RPBE gives Al at the Σ13 (431)[-111] symmetric tilt grain boundary in fcc Cu (1.02 solute atoms per nm²) (remark: the same calculation in r2SCAN missed its lab check) an energy change on moving the solute from its most stable bulk Cu site to the most stable segregation site (negative if bound) of -0.11 eV.